zinc-blende SiGe (F-43m), V_{Si}-B_{Si} associate, an ordered alloy, charge -1, spin 1, about Cs symmetry, nucleus: Si with 4 Ge at 2.40 to 2.42 Å, 4.44 Å from the atom with the most spin, mean of 2 alike; r²SCAN on HSE06 geometries (remark: the isotropic part lacks core polarization); A_iso(²⁹Si): -15.0 MHz; ²⁹Si anisotropic hyperfine parameter b (with A∥ = a + 2b): -2.96 MHz
α-quartz SiO2 (P3_221), H_{i}-P_{Si} associate, charge +1, spin 1/2, about C1 symmetry, nucleus: Si with 4 O at 1.59 to 1.68 Å, 2.83 Å from the atom with the most spin; DD-PBE0 on HSE06 geometries (remark: this charge is never the stable one; the isotropic part lacks core polarization); A_iso(²⁹Si): 3.39 MHz; ²⁹Si anisotropic hyperfine parameter b (with A∥ = a + 2b): -0.70 MHz
β-Si3N4 (P6_3/m), Cr_{Si} center, charge -2, spin 2, about Cs symmetry, nucleus: Si with 4 N at 1.64 to 1.76 Å, 2.93 Å from the atom with the most spin, mean of 2 alike; DD-PBE0 on HSE06 geometries (remark: the isotropic part lacks core polarization); A_iso(²⁹Si): -6.16 MHz; ²⁹Si anisotropic hyperfine parameter b (with A∥ = a + 2b): -0.49 MHz
c-Si, Zn_{Si}-C_{Si} associate, charge -1, spin 1/2, about Cs symmetry, nucleus: Si with 3 Si at 2.34 to 2.36 Å and 1 Zn at 2.42 Å, 3.78 Å from the atom with the most spin; DD-PBE0 on HSE06 geometries (remark: rough, as it's sensitive to the k-mesh; the isotropic part lacks core polarization); A_iso(²⁹Si): 8.64 MHz; ²⁹Si anisotropic hyperfine parameter b (with A∥ = a + 2b): -0.92 MHz
4H-SiC (P63mc), B on C's site next to interstitial O, 4H polytype, charge +2, spin 1/2, on the quasi-cubic site of C, about Cs symmetry, nucleus: Si with 4 C at 1.85 to 1.89 Å, 4.46 Å from the atom with the most spin, mean of 2 alike; DFT-HSE06 (remark: the isotropic part lacks core polarization); A_iso(²⁹Si): -5.73 MHz; ²⁹Si anisotropic hyperfine parameter b (with A∥ = a + 2b): -2.26 MHz